{"compound": "In3La4", "space_group": "I4/mmm", "method": "DFT-r2SCAN", "computed E_gap [eV]": 0.00}